DFT results

crystal  space group  theory  direction-averaged plasma frequency [eV]
hexagonal AsNiPPa2  #194  r²SCAN, from the Fermi surface  0.55
tetragonal NiSeTa3  #129  r²SCAN+rVV10, from the Fermi surface  3.24
tetragonal Al8Fe4V  #139  r²SCAN, from the Fermi surface  3.46
Hf9Os7Hg2Bi2  P4mm  r²SCAN+rVV10, from the Fermi surface  3.21
triclinic S6ScTi3  #1  PBE, from the Fermi surface  2.30
B20 CoSi  #198  r²SCAN, from the Fermi surface  0.88
Cs2Pt2B  I4/mmm  r²SCAN, from the Fermi surface  2.59
trigonal AlCo2Si2  #156  r²SCAN, from the Fermi surface  4.58